DFT results

formula & case & method & remark & ΔETS vs. DB⁰ + H₂O(g) [eV] \\
\hline
unsaturated bond on a Si atom bonded to three other Si atoms, close to the interface of HfO₂ on Si(001) & 0.6 Å into the Si from interface 1, the upper (001) face of Si against HfO2, total charge 0, reaction: Si• + H2O → Si-OH + H & HSE06 & one path at one site in one model; the released atom ends up bonded, not free; an end point may not be fully relaxed; more than one step, with one saddle converged; not checked against measurements & 1.50 \\
Ga dangling bond with two As and one O back-bond near the Al₂O₃/Ga-terminated GaAs(001) interface & 0.8 Å into the GaAs from interface 1, the upper cation-terminated (001) face of GaAs against Al2O3, total charge 0, reaction: Ga• + H2O → Ga-OH + H & r2SCAN & one path at one site in one model; the released atom ends up bonded, not free; an end point may not be fully relaxed; not checked against measurements & 0.24 \\
unsaturated bond on a Si atom bonded to three other Si atoms, close to the interface of Al₂O₃ on Si(001) & 0.5 Å into the Si from interface 2, the lower (001) face of Si against Al2O3, total charge 0, reaction: Si• + H2O → Si-OH + H & RPBE & one path at one site in one model; the released atom ends up bonded, not free; not checked against measurements & 1.15 \\